{"compound": "gaseous SiMeCl2", "system": "name: dichloro(methyl)silicon", "method": "binary-encounter-Bethe (BEB) theory on G0W0 levels//ωB97X-D3(BJ)", "remark": "this method missed its lab check", "peak electron-impact total ionization cross section (TICS) [Å²]": 13.2}
{"compound": "gaseous SbMe2(iPr)", "system": "name: isopropyldimethylantimony", "method": "binary-encounter-Bethe (BEB) theory on G0W0 levels//ωB97X-D3(BJ)", "remark": "this method missed its lab check", "peak electron-impact total ionization cross section (TICS) [Å²]": 20.8}
{"compound": "gaseous Zn(CF3)2", "system": "name: bis(trifluoromethyl)zinc", "method": "binary-encounter-Bethe (BEB) theory on G0W0 levels//ωB97X-D3(BJ)", "remark": "this method missed its lab check", "peak electron-impact total ionization cross section (TICS) [Å²]": 12.8}
{"compound": "gaseous SbH2(NiPr2)", "system": "name: (diisopropylamido)dihydridoantimony", "method": "binary-encounter-Bethe (BEB) theory on Hartree-Fock orbitals with an ωB97M-V threshold", "remark": "this method missed its lab check", "peak electron-impact total ionization cross section (TICS) [Å²]": 23.4}
{"compound": "gaseous MoO2Cl(OtBu)", "system": "name: (tert-butoxo)chlorodioxomolybdenum", "method": "binary-encounter-Bethe (BEB) theory on G0W0 levels//ωB97X-D3(BJ)", "remark": "not checked against measurements", "peak electron-impact total ionization cross section (TICS) [Å²]": 23.0, "incident electron energy at maximum ionization cross section [eV]": 82}
{"compound": "gaseous Al(EtCp)", "system": "name: (ethylcyclopentadienyl)aluminium", "method": "binary-encounter-Bethe (BEB) theory on Hartree-Fock orbitals with an ωB97M-V threshold", "remark": "this method missed its lab check", "peak electron-impact total ionization cross section (TICS) [Å²]": 19.2}
{"compound": "gaseous CoCl2(SMe2)", "system": "name: dichloro(dimethyl sulfide)cobalt", "method": "binary-encounter-Bethe (BEB) theory on G0W0 levels//ωB97X-D3(BJ)", "remark": "not checked against measurements", "peak electron-impact total ionization cross section (TICS) [Å²]": 19.3, "incident electron energy at maximum ionization cross section [eV]": 78}
{"compound": "gaseous GeCl3(OEt)", "system": "name: trichloro(ethoxy)germane", "method": "binary-encounter-Bethe (BEB) theory on G0W0 levels//ωB97X-D3(BJ)", "remark": "this method missed its lab check", "peak electron-impact total ionization cross section (TICS) [Å²]": 20.0}
{"compound": "gaseous InMe(OSiMe3)", "system": "name: methyl(trimethylsiloxo)indium", "method": "binary-encounter-Bethe (BEB) theory on Hartree-Fock orbitals with an ωB97M-V threshold", "remark": "this method missed its lab check", "peak electron-impact total ionization cross section (TICS) [Å²]": 20.2}
{"compound": "gaseous ZnMe(OPh)", "system": "name: methyl(phenoxo)zinc", "method": "binary-encounter-Bethe (BEB) theory on Hartree-Fock orbitals with an ωB97M-V threshold", "remark": "this method missed its lab check", "peak electron-impact total ionization cross section (TICS) [Å²]": 19.3}
{"compound": "gaseous WCl(OH)", "system": "name: chloro(hydroxo)tungsten", "method": "binary-encounter-Bethe (BEB) theory on G0W0 levels//ωB97X-D3(BJ)", "remark": "not checked against measurements; a ground state's spin is unsure", "peak electron-impact total ionization cross section (TICS) [Å²]": 11.7, "incident electron energy at maximum ionization cross section [eV]": 67}
{"compound": "gaseous AsH2(OMe)", "system": "name: methoxyarsine", "method": "binary-encounter-Bethe (BEB) theory on G0W0 levels//ωB97X-D3(BJ)", "remark": "this method missed its lab check", "peak electron-impact total ionization cross section (TICS) [Å²]": 9.45}
{"compound": "gaseous YH(vinyl)2", "system": "name: hydridodivinylyttrium", "method": "binary-encounter-Bethe (BEB) theory on G0W0 levels//ωB97X-D3(BJ)", "remark": "not checked against measurements", "peak electron-impact total ionization cross section (TICS) [Å²]": 16.3, "incident electron energy at maximum ionization cross section [eV]": 66}
{"compound": "gaseous InMe2Cl", "system": "name: chlorodimethylindium", "method": "binary-encounter-Bethe (BEB) theory on G0W0 levels//ωB97X-D3(BJ)", "remark": "this method missed its lab check", "peak electron-impact total ionization cross section (TICS) [Å²]": 14.5}
{"compound": "gaseous SiMe(SH)", "system": "name: methyl(sulfanyl)silicon", "method": "binary-encounter-Bethe (BEB) theory on Hartree-Fock orbitals with an ωB97M-V threshold", "remark": "this method missed its lab check", "peak electron-impact total ionization cross section (TICS) [Å²]": 10.7}
{"compound": "gaseous SiF2BrI", "system": "name: bromodifluoroiodosilane", "method": "binary-encounter-Bethe (BEB) theory on Hartree-Fock orbitals with an ωB97M-V threshold", "remark": "this method missed its lab check", "peak electron-impact total ionization cross section (TICS) [Å²]": 12.0}
{"compound": "gaseous CI3", "system": "name: triiodomethyl radical", "method": "binary-encounter-Bethe (BEB) theory on G0W0 levels//ωB97X-D3(BJ)", "remark": "this method missed its lab check", "peak electron-impact total ionization cross section (TICS) [Å²]": 18.7}
{"compound": "gaseous AlH2Br", "system": "name: bromodihydridoaluminium", "method": "binary-encounter-Bethe (BEB) theory on Hartree-Fock orbitals with an ωB97M-V threshold", "remark": "this method missed its lab check", "peak electron-impact total ionization cross section (TICS) [Å²]": 7.92}
{"compound": "gaseous SnF4(PMe3)", "system": "name: tetrafluoro(trimethylphosphine)tin", "method": "binary-encounter-Bethe (BEB) theory on Hartree-Fock orbitals with an ωB97M-V threshold", "remark": "this method missed its lab check", "peak electron-impact total ionization cross section (TICS) [Å²]": 16.7}
{"compound": "gaseous Al(NH2)3", "system": "name: triamidoaluminium", "method": "binary-encounter-Bethe (BEB) theory on Hartree-Fock orbitals with an ωB97M-V threshold", "remark": "this method missed its lab check", "peak electron-impact total ionization cross section (TICS) [Å²]": 10.8}
{"compound": "gaseous FeI2(CO)3", "system": "name: tricarbonyldiiodoiron", "method": "binary-encounter-Bethe (BEB) theory on G0W0 levels//ωB97X-D3(BJ)", "remark": "not checked against measurements; a ground state's spin is unsure", "peak electron-impact total ionization cross section (TICS) [Å²]": 22.6, "incident electron energy at maximum ionization cross section [eV]": 74}
{"compound": "gaseous Pd(allyl)H", "system": "name: (allyl)hydridopalladium", "method": "binary-encounter-Bethe (BEB) theory on G0W0 levels//ωB97X-D3(BJ)", "remark": "not checked against measurements", "peak electron-impact total ionization cross section (TICS) [Å²]": 15.5, "incident electron energy at maximum ionization cross section [eV]": 74}
{"compound": "gaseous BMe2(OAc)", "system": "name: (acetato)dimethylborane", "method": "binary-encounter-Bethe (BEB) theory on Hartree-Fock orbitals with an ωB97M-V threshold", "remark": "this method missed its lab check", "peak electron-impact total ionization cross section (TICS) [Å²]": 14.0}
{"compound": "gaseous TeHBr", "system": "name: bromohydridotellurium", "method": "binary-encounter-Bethe (BEB) theory on Hartree-Fock orbitals with an ωB97M-V threshold", "remark": "this method missed its lab check", "peak electron-impact total ionization cross section (TICS) [Å²]": 9.66}
{"compound": "gaseous In(NMe2)3", "system": "name: tris(dimethylamido)indium", "method": "binary-encounter-Bethe (BEB) theory on Hartree-Fock orbitals with an ωB97M-V threshold", "remark": "this method missed its lab check", "peak electron-impact total ionization cross section (TICS) [Å²]": 27.8}
{"compound": "gaseous ScCl3(PMe3)", "system": "name: trichloro(trimethylphosphine)scandium", "method": "binary-encounter-Bethe (BEB) theory on Hartree-Fock orbitals with an ωB97M-V threshold", "remark": "not checked against measurements", "peak electron-impact total ionization cross section (TICS) [Å²]": 23.8, "incident electron energy at maximum ionization cross section [eV]": 72}
{"compound": "gaseous BMe3(OH2)", "system": "name: aquatrimethylboron", "method": "binary-encounter-Bethe (BEB) theory on Hartree-Fock orbitals with an ωB97M-V threshold", "remark": "this method missed its lab check", "peak electron-impact total ionization cross section (TICS) [Å²]": 13.7}
{"compound": "gaseous MnCp(CO)(PF3)", "system": "name: carbonyl(cyclopentadienyl)(trifluorophosphine)manganese", "method": "binary-encounter-Bethe (BEB) theory on G0W0 levels//ωB97X-D3(BJ)", "remark": "not checked against measurements; a ground state's spin is unsure", "peak electron-impact total ionization cross section (TICS) [Å²]": 24.8, "incident electron energy at maximum ionization cross section [eV]": 89}
{"compound": "gaseous InCl3(AsH3)", "system": "name: (arsine)trichloroindium", "method": "binary-encounter-Bethe (BEB) theory on Hartree-Fock orbitals with an ωB97M-V threshold", "remark": "this method missed its lab check", "peak electron-impact total ionization cross section (TICS) [Å²]": 17.2}
{"compound": "gaseous ZnBr2", "system": "name: zinc dibromide", "method": "binary-encounter-Bethe (BEB) theory on Hartree-Fock orbitals with an ωB97M-V threshold", "remark": "this method missed its lab check", "peak electron-impact total ionization cross section (TICS) [Å²]": 10.5}
{"compound": "gaseous CHClBr2", "system": "name: dibromochloromethane", "method": "binary-encounter-Bethe (BEB) theory on Hartree-Fock orbitals with an ωB97M-V threshold", "remark": "this method missed its lab check", "peak electron-impact total ionization cross section (TICS) [Å²]": 12.7}
{"compound": "gaseous NbI5", "system": "name: niobium pentaiodide", "method": "binary-encounter-Bethe (BEB) theory on G0W0 levels//ωB97X-D3(BJ)", "remark": "not checked against measurements", "peak electron-impact total ionization cross section (TICS) [Å²]": 33.9, "incident electron energy at maximum ionization cross section [eV]": 52}